r²SCAN+rVV10 predicts that Hf(NO3)4 adsorbed on a full inhibitor layer of acetic acid (bound by AcOH + OH* → C2H3O2* + H2O; 6.7 per nm²), less one molecule per cell, on amorphous HfO2 with 6.7 OH per 100 Å² of surface (1.19 nm² cell) (remark: not checked against measurements; includes a rearrangement of the surface; one patch of a glass that a learned potential made) has an adsorption energy of the intact molecule, negative when bound of -1.64 eV. rev-vdW-DF2//r²SCAN+rVV10 predicts that bis(acetylacetonato)dioxomolybdenum adsorbed on a full inhibitor layer of aniline (bound by aniline → C6H6N* + ½ H2; 4.5 per nm²) on clean TiN(100) (1.78 nm² cell) (remark: not checked against measurements; its electronic state is in doubt) has an adsorption energy of the intact molecule, negative when bound of -0.58 eV.